Compound & Space group & Case & Theory & Remark & E$_{form}$ [eV atom⁻¹] & experimental value \\
\hline
Au$_2$In$_3$ & No. 164 & - & DFT-PBEsol & - & -0.17 & - \\
Mg5AgZn2 & I4/mcm & - & DFT-PBEsol & - & -0.09 & - \\
MnPt$_6$Zn$_5$ & No. 65 & - & hybrid DFT (HSE06) & not the ground state; doubtful: it includes the strain energy of another functional's geometry & -0.73 & - \\
Mg$_2$Zn$_8$Se$_2$Te$_5$S$_3$ & No. 6 & - & DFT (LDA) & doubtful: it includes the strain energy of another functional's geometry & -0.65 & - \\
Ta3Nb4C7 & R-3m & - & optPBE-vdW & doubtful: it includes the strain energy of another functional's geometry & -0.67 & - \\
InAl$_4$As$_4$Sb & No. 160 & - & DFT (LDA) & doubtful: it includes the strain energy of another functional's geometry & -0.35 & - \\
TaAlSi & No. 153 & - & DFT (r2SCAN) & - & -0.35 & - \\
Ti$_3$MoCo$_2$Si$_3$ & No. 38 & - & hybrid DFT (HSE06) & doubtful: it includes the strain energy of another functional's geometry & -0.65 & - \\
thortveitite-type Sc2Ge2O7 & C2/m & - & TM & doubtful: it includes the strain energy of another functional's geometry & -2.62 & - \\
Pb2SeTe & R3m & - & DFT-PBEsol & - & -0.38 & - \\
Sr4Ni4SbAs3N2 & P1 & - & r²SCAN+rVV10 & doubtful: it includes the strain energy of another functional's geometry & -0.76 & - \\
HfZrS$_3$Te & No. 6 & 2D form, layer count 1 & r²SCAN+D3(BJ) & - & -1.58 & - \\
MgZn$_2$Se$_3$ & No. 119 & - & DFT (r2SCAN) & - & -1.04 & - \\
Mo$_3$VSe$_7$Te & No. 8 & 2D form, layer count 1 & HSE06+D3(BJ) & doubtful: it includes the strain energy of another functional's geometry & -0.49 & - \\
SrPb$_3$V$_2$O$_8$ & No. 38 & - & DFT-PBEsol & - & -1.98 & - \\
MgSeO$_3$ & No. 62 & - & DFT-PBEsol & - & -1.73 & MgSeO3 (phase not stated): formation enthalpy = -1.8663 eV/atom (298.15 K, solution calorimetry) \\
SrAg$_2$Te$_2$ & No. 164 & - & DFT (r2SCAN) & - & -0.87 & - \\
Mo$_4$Ru$_6$CoNi & No. 8 & - & DFT (r2SCAN) & - & 0.15 & - \\
Ni4Pt4Cu & I4/mmm & - & SOGGA & doubtful: it includes the strain energy of another functional's geometry & -0.01 & - \\
Sb$_2$Te$_5$ & No. 12 & 2D form, layer count 1 & DFT (LDA) & doubtful: it includes the strain energy of another functional's geometry & 0.16 & - \\
Y3RhAgPdGa3 & P-6 & - & hybrid DFT (HSE06) & - & -0.84 & - \\
BaMgPt$_2$Al & No. 119 & - & hybrid DFT (HSE06) & doubtful: it includes the strain energy of another functional's geometry & -0.91 & - \\
MnPd$_4$Zn$_3$ & No. 47 & - & hybrid DFT (HSE06) & - & -0.72 & - \\
Mg$_2$Sc$_2$Pd$_3$Pt$_9$ & No. 139 & - & DFT (r2SCAN) & - & -0.83 & - \\